Computed values

crystal & space group & functional & V/N [Å^3/atom] \\
\hline
trigonal ordered GaP0.25As0.375Sb0.375 & #156 & DFT (LDA) & 23.9 \\